Simulation summary

AlN(0001), with three F for every four top Al atoms, after replacing 4.0 N per nm² by 3 F each, 1.00 nm² cell by r²SCAN+rVV10 (remark: a rebuilt layer, which a real surface needn't reach; the polar slab has an unscreened field) -> mean Bader charge before the modification (lifted surface Al bonded to 3 F of the added atoms) 2.53 e, mean Bader charge after the modification (lifted surface Al bonded to 3 F of the added atoms) 2.64 e, mean length of the intact back bonds to F before the modification (lifted surface Al bonded to 3 F of the added atoms) 1.834 Å, mean length of the intact back bonds to F after the modification (lifted surface Al bonded to 3 F of the added atoms) 1.838 Å